DFT results

At the RPBE level, the (001) surface of orthorhombic NiGe (Pnma) (5.7 Å film) shows a work function of 4.07 eV.